Calculated properties

(0 1 0)-oriented Rb2MgO2 surface (Ibam) by r2SCAN+rVV10 → specific surface energy 0.45 J/m2
Na2Ca2Y3Bi4Se2 (R-3m), without spin polarization by r2SCAN+rVV10 → density ρ 5.98 g cm⁻³, cohesive energy 3.96 eV per atom, DOS(EF) 0.183 per eV per atom